Simulation summary

PBE0-D3(BJ)//ωB97X-D3(BJ) predicts that the gas-phase dissociative electron attachment e⁻ + MoHF4 → MoHF3 + F⁻ (remark: not checked against measurements) has a thermochemical threshold energy at 0 K of 0.52 eV.
binary-encounter-Bethe (BEB) theory on Hartree-Fock orbitals with an ωB97M-V threshold predicts that gaseous c-C5F10 (name: decafluorocyclopentane) (remark: not checked against measurements; its ionization threshold is unsure) has an electron-impact ionization rate coefficient (Maxwellian electrons, kT = 2 eV) of 2.9e-17 m³/s, an electron-impact ionization rate coefficient (Maxwellian electrons, kT = 3 eV) of 4.2e-16 m³/s, an electron-impact ionization rate coefficient (Maxwellian electrons, kT = 5 eV) of 5e-15 m³/s and an electron-impact ionization rate coefficient (Maxwellian electrons, kT = 10 eV) of 4.8e-14 m³/s.
ωB97M-V/C-PCM//B3LYP-D4 gives Si–C bond cleavage in the SiC or SiCO cluster model Si(OH)3-CH2SiH3 by OH⁻ in aqueous solution (1 further explicit water, etchant at 1 mol/L, associative path) (remark: this method missed its lab check; with so few waters the separated reactants lie too high, so the etchant seems too reactive) a Gibbs energy of the reactant complex relative to the separated reactants (25 °C) of -33.2 kJ/mol, a Gibbs energy of the first transition state relative to the separated reactants (Si-O forms and H transfer, 25 °C) of 12.0 kJ/mol, a Gibbs energy of the intermediate relative to the separated reactants (adduct, 25 °C) of -10.0 kJ/mol, a Gibbs energy of the second transition state relative to the separated reactants (Si-C breaks and H transfer, 25 °C) of 45.5 kJ/mol and a Gibbs energy of the product complex relative to the separated reactants (25 °C) of -108.5 kJ/mol.
GGA-PBEsol gives polar orthorhombic Hf0.5Zr0.5O2 (space group 29) with cation-site Al at 18.8% and compensating O vacancies on 4.69% of the O sublattice (fully relaxed (zero stress), one Hf13Zr13Al6O61 SQS realization, single ferroelectric domain, Voigt axes 1 ∥ long lattice vector and 3 ∥ P counted from fluorite) (remark: not checked against measurements) an elastic constant C11 of 303 GPa, an elastic constant C22 of 323 GPa, an elastic constant C33 of 305 GPa, an elastic constant C23 of 108 GPa, an elastic constant C13 of 87 GPa and an elastic constant C12 of 117 GPa.
HSE06 predicts that an O vacancy (charge +1; the missing O was bonded to 1 Ga and 3 Zn; nearest metals Ga at 1.6 Å, Zn at 2.0 Å, Zn at 2.7 Å, Zn at 2.8 Å and Ga at 3.6 Å) in a-InGaZnO4 (remark: not checked against measurements; a learned potential made the glass) has an energy relative to the mean of the two neighbouring charge states (positive if this form is never stable) of 0.62 eV.
r2SCAN+rVV10 gives a nonpolar o-phase (Pbcn) HfO2 (111) film with 5 layers of metal ions and vacuum on both sides (clean surfaces, biaxial strain ε = -1.5%, indices of the 4.9 × 5.7 × 5.2 Å bulk cell) (remark: not checked against measurements; the film left that phase as it relaxed, and what it became depends on the search) an effective coordination number in cation layer 1 (counted from the surface, mean of both faces) of 5.5, an effective coordination number in cation layer 2 (counted from the surface, mean of both faces) of 6.6 and an effective coordination number in cation layer 3 (counted from the surface, mean of both faces) of 6.7.
rev-vdW-DF2 gives the decomposition step of surface-bound cyclic C(CH)CCCCHCH to cyclic C(C)CCCCHCH plus adsorbed H on Ru(10-15) (remark: not checked against measurements) a reaction energy (each species adsorbed separately) of 0.01 eV.
ωB97X-D3(BJ) gives gaseous TiCl3(NCO)⁺ (doublet, cation of: trichloro(isocyanato)titanium) a zero-point energy of 0.446 eV, a lowest harmonic wavenumber of 22 cm-1 and a highest harmonic wavenumber of 1993 cm-1.
HSE06 gives vacant O site near the boundary between non-crystalline SiO2 and non-crystalline InGaZnO4 (site with 1 Ga, 1 In and 1 Si neighbors in amorphous InGaZnO4, 0.8 Å away from interface 1) (remark: one site in one model; one charge is only metastable; a lower structure may be missing; this method missed its lab check) a transition level above valence band of amorphous InGaZnO4 (+2/+1) of 3.78 eV, a transition level below conduction band of amorphous InGaZnO4 (+2/+1) of -1.15 eV, a transition level above valence band of amorphous SiO2 (+2/+1) of 4.15 eV and a transition level below conduction band of amorphous SiO2 (+2/+1) of 3.32 eV.
GGA-PBEsol gives Pt on Ta's site in θ-TaN [P-6m2] (remark: not checked against measurements) a relaxation volume of 1.9 Å³, a slope of the formation energy with tensile biaxial strain in the (001) plane of -115 meV/% and a slope of the formation energy with tensile strain under uniaxial stress along [100] of -40 meV/%.
HSE06 gives interstitial P diffusion in ZB GaAs (path: the lowest for long-range travel, charge -1) a migration barrier of 0.90 eV.
RPBE//r2SCAN+rVV10 predicts that the reaction HCl(g) → Cl(surface) + 1/2 H2(g) on germanium (100) surface, initially bare with p(2×2) buckled dimers, with 12.5 × 10¹⁴ Cl atoms/cm² adsorbed (in-plane supercell area: 1.28 nm2) (remark: r2SCAN+rVV10 missed its lab check on metals; a rebuilt layer, which a real surface needn't reach) has a mean reaction energy (from zero up to this coverage) of -0.42 eV.